Calculated properties

At the DFT (r2SCAN) level, Fe4Al4Ge (P4/m) shows a net magnetization of 0.00 Bohr magnetons per atom.
At the r2SCAN+U level, Al2Fe2Co5Li5O14 (P2/m) shows a net magnetization of 0.00 Bohr magnetons per atom.
At the DFT (r2SCAN) level, Ru3TiSr5BaSbO18 (R3) shows a net magnetization of 0.00 Bohr magnetons per atom.
At the r2SCAN+rVV10 level, Pr2Cd3Sb4 (P63mc) (remark: 4f moments left out) shows a net magnetization of 0.00 Bohr magnetons per atom.
At the DFT (r2SCAN) level, LaGa3O6 (Pbca) shows a net magnetization of 0.00 Bohr magnetons per atom.
According to vdW-DF-cx, GaSe (gallium(II) selenide) (C2/c) has a net magnetization of 0.00 Bohr magnetons per atom.
At the HSE06+D3 level, PbSr4Te4Se (R3m) shows a net magnetization of 0.00 Bohr magnetons per atom.
At the DFT (r2SCAN) level, Ir2ZnMgBa4O12 (P2_1/m) shows a net magnetization of 0.00 Bohr magnetons per atom.